First-principles data

Calculations on a 2D form of In2S3 (indium sulfide) (space group Cmc21, no. 36) (N = 2 layers) with r²SCAN+D3(BJ) yield a hole effective mass mh* harmonically averaged over directions of 1.786 m₀.
With EV93, we obtain for BeIn2SiN4 (space group I-42m, no. 121) a hole effective mass mh* harmonically averaged over directions of 0.457 m₀.
Calculations on Cr2CuAgSbS6 (space group C2, no. 5) with r²SCAN+rVV10 yield a hole effective mass mh* harmonically averaged over directions of 0.893 m₀ and a largest local magnetic moment (spin contribution) of 2.745 μB.
Calculations on ordered Cd0.6Zn0.4S0.4Te0.6 (space group Imm2, no. 44) with PBEsol yield a hole effective mass mh* harmonically averaged over directions of 0.199 m₀, a Voigt–Reuss–Hill shear modulus of 18.09 GPa, a Young's modulus E in the Hill approximation of 48.66 GPa, a Hill-averaged Poisson ratio of 0.345 and a polycrystalline longitudinal sound velocity of 3.720 km s⁻¹.
With PBEsol, we obtain for FrCdI3 (francium cadmium iodide) (space group C2/m, no. 12) a hole effective mass mh* harmonically averaged over directions of 0.770 m₀, a Voigt–Reuss–Hill shear modulus of 3.12 GPa, a Young's modulus E in the Hill approximation of 8.15 GPa, a Hill-averaged Poisson ratio of 0.307 and a polycrystalline longitudinal sound velocity of 1.480 km s⁻¹.
With rVV10, we obtain for a 2D form of ordered WS1.4Se0.6 (space group Cm, no. 8) (N = 2 layers) a hole effective mass mh* harmonically averaged over directions of 1.013 m₀.
Calculations on Mg2Cd3S4Se (space group Imm2) with r²SCAN+rVV10 (remark: doubtful) yield a hole effective mass mh* harmonically averaged over directions of 0.522 m₀.
With LDA, we obtain for Ba4AsBr5 (space group Immm, no. 71) a hole effective mass mh* harmonically averaged over directions of 2.331 m₀.
Calculations on AlSe (aluminum monoselenide) (space group Cmcm, no. 63) with rev-vdW-DF2 yield a hole effective mass mh* harmonically averaged over directions of 0.400 m₀.
With PBEsol, we obtain for YScInN3 (yttrium scandium indium nitride) (space group P4/nmm, no. 129) a hole effective mass mh* harmonically averaged over directions of 0.380 m₀, a Voigt–Reuss–Hill shear modulus of 118.3 GPa, a Young's modulus E in the Hill approximation of 291.1 GPa, a second-order elastic constant C11 of 344.9 GPa and a second-order elastic constant C12 of 77.99 GPa.
With LDA, we obtain for a 2D form of ordered GaTe0.5S0.5 (space group C2/m, no. 12) (N = 2 layers) a hole effective mass mh* harmonically averaged over directions of 2.231 m₀.
Calculations on BiSb3S2Te4 (space group Pm, no. 6) with r²SCAN+D3(BJ) (remark: doubtful) yield a hole effective mass mh* harmonically averaged over directions of 0.191 m₀.
With SCAN+rVV10, we obtain for Rb2TeCl2Br4 (space group I4/m, no. 87) a hole effective mass mh* harmonically averaged over directions of 1.398 m₀.
With GAM, we obtain for Zr2N2O (space group I4/mmm) (remark: doubtful) a hole effective mass mh* harmonically averaged over directions of 0.777 m₀.
Calculations on a sheet of Nb2Mo2O11 (space group R-3m) (1 layer) with rVV10 (remark: doubtful) yield a hole effective mass mh* harmonically averaged over directions of 1.580 m₀.
Calculations on Cs2K2CdAsP (space group R3m, no. 160) with PBEsol yield a hole effective mass mh* harmonically averaged over directions of 1.252 m₀, a Voigt–Reuss–Hill shear modulus of 6.30 GPa, a Young's modulus E in the Hill approximation of 16.59 GPa, a Γ-point frequency of the computational cell's topmost phonon branch of 333.4 cm^-1, a Cs2K2CdP2–Cs2K2CdAs2 mixing energy (R-3m endmembers as reference) of 0.763 meV/atom and a Hill-averaged Poisson ratio of 0.316.
With PBEsol, we obtain for Ag2AlBS4 (space group C2, no. 5) (remark: doubtful: it relaxed to a cell whose proportions differ from the given one's by over 8%) a hole effective mass mh* harmonically averaged over directions of 0.838 m₀.
Calculations on ordered Cs2As0.5P2.5 (space group Cm, no. 8) with PBEsol yield a hole effective mass mh* harmonically averaged over directions of 0.673 m₀ and a Γ-point frequency of the computational cell's topmost phonon branch of 506.0 cm^-1.
With r2SCAN, we obtain for Pb2SnSTe2 (space group P-3m1) a hole effective mass mh* harmonically averaged over directions of 0.106 m₀.
With PBEsol, we obtain for Sr2TiPtO6 (strontium titanium platinum oxide) (space group I4/m, no. 87) (remark: doubtful) a hole effective mass mh* harmonically averaged over directions of 1.808 m₀.
With BEEF-vdW, we obtain for SrSn2Te3 (space group Immm) a hole effective mass mh* harmonically averaged over directions of 0.150 m₀.
With PBEsol, we obtain for Ti2GeO6 (space group C222, no. 21) (remark: doubtful) a hole effective mass mh* harmonically averaged over directions of 2.283 m₀.
Calculations on PbZnSeTe (space group P3m1) with SOGGA yield a hole effective mass mh* harmonically averaged over directions of 0.406 m₀.
With r2SCAN, we obtain for In4GaP3As2 (space group Imm2) a hole effective mass mh* harmonically averaged over directions of 0.130 m₀.
With r²SCAN+D3(BJ), we obtain for a sheet of GdSI (space group Pmmn) (1 layer) a hole effective mass mh* harmonically averaged over directions of 0.459 m₀ and a largest local magnetic moment (spin contribution) of 6.768 μB.
With TASK, we obtain for Cd2ZnSeTe2 (space group I-4m2, no. 119) a hole effective mass mh* harmonically averaged over directions of 0.296 m₀.
Calculations on ordered W0.5Mo0.5STe (space group Pm, no. 6) with r²SCAN+rVV10 yield a hole effective mass mh* harmonically averaged over directions of 0.883 m₀ and a 50th-percentile optical transition energy of 3.666 eV.
With r²SCAN+D3(BJ)-ATM, we obtain for a 2D form of NbSe2Br2 (space group C2/m, no. 12) (1 ML) (remark: doubtful) a hole effective mass mh* harmonically averaged over directions of 3.555 m₀.
Calculations on a 2D form of Pt3SeS5 (space group Cm, no. 8) (N = 2 layers) with r²SCAN+D3(BJ) (remark: doubtful) yield a hole effective mass mh* harmonically averaged over directions of 0.713 m₀.
Calculations on Ti2SnO6 (titanium tin oxide) (space group P-31m, no. 162) with optPBE-vdW yield a hole effective mass mh* harmonically averaged over directions of 1.387 m₀.
Calculations on Sr5Bi2O2 (strontium bismuth oxide) (space group P4/mmm, no. 123) with LDA yield a hole effective mass mh* harmonically averaged over directions of 0.155 m₀, a Voigt–Reuss–Hill shear modulus of 27.93 GPa, a Young's modulus E in the Hill approximation of 71.65 GPa, a second-order elastic constant C11 of 85.17 GPa, a second-order elastic constant C12 of 59.89 GPa and a second-order elastic constant C13 of 26.93 GPa.
With rVV10, we obtain for a 2D form of CoS2O6F2 (cobalt(II) fluorosulfate) (space group P-3, no. 147) (1 ML) (remark: doubtful) a hole effective mass mh* harmonically averaged over directions of 6.723 m₀.